Calculated properties

amorphous phase of InGaZnO4 (3 K/ps quench), O atom (bonded to 2 In and 1 Ga; 2.93 Å from the defect) at an O vacancy (charge 0; the missing O was bonded to 2 In and 1 Ga; nearest metals Ga at 1.5 Å, In at 1.8 Å, In at 2.4 Å, Zn at 3.2 Å and Zn at 3.2 Å) by DFT-r2SCAN (remark: not checked against measurements; a learned potential made the glass; with the core hole its sign may differ) → initial-state O 1s binding-energy shift (relative to its element's mean in the defect-free film) -0.15 eV, initial-state O 1s binding-energy shift (relative to the same atom without the defect) -0.19 eV